DFT results

the reaction Ru(CH3)Cp(CO)2* + H* → RuCp(CO)2* + CH4* on Ru(0001); rev-vdW-DF2 (remark: this method puts whole depositions too far uphill); energy of reaction with all species adsorbed separately: -0.73 eV
SiBr$_{2}$CH$_{3}$* fragmentation step giving CH$_{3}$* + SiBr$_{2}$* on an Mo(110) slab; optB88-vdW//rev-vdW-DF2 (remark: not checked against measurements); energy of reaction with all species adsorbed separately: -1.28 eV